## a-InGaZnO₄ (low density, 5.53 g/cc), O atom (neighbours Ga at 1.83 Å (which has 4 O), Zn at 1.88 Å (4 O), Zn at 1.90 Å (5 O)), no defects, quench #4, broadening = 1 eV, energy calibrated to expt. ZnO peak
r2SCAN with half a core hole results
remark: not checked against measurements; a learned potential made the glass
absolute height of the 1st of 3 peaks in the oxygen K-edge absorption spectrum: 1.35 Mb
σ_abs at O K-edge peak 2 of 3: 0.63 Mb
O K-edge XAS peak height (absolute cross section, 3rd of 3 peaks): 0.55 Mb